First-principles data

According to SCAN, WSTe (space group P-3m1, trigonal) (P-3m1 ordering, 15% unlike pairs) (remark: doubtful: it includes the strain energy of another functional's geometry) has an energy relative to the P-3m1 ordering with 10% unlike pairs of 3.659 meV/atom.